Simulation summary

| crystal | space group | case | theory | result |
|---|---|---|---|---|
| PdSbSe | P213 | r2SCAN structure | r2SCAN + spin-orbit coupling | ρ₀λ figure of merit in the constant-mean-free-path approximation 26.0 ×10⁻¹⁶ Ω m² |
| LaCu2 | P6/mmm | r2SCAN structure | r2SCAN + spin-orbit coupling | (ρ₀λ)_a, constant mean free path 10.0 ×10⁻¹⁶ Ω m²; resistivity–mean free path product for transport along c, constant-λ approximation 15.6 ×10⁻¹⁶ Ω m²; product of bulk resistivity and electron mean free path ρ0λ (constant λ, conductivity averaged over directions) 11.4 ×10⁻¹⁶ Ω m² |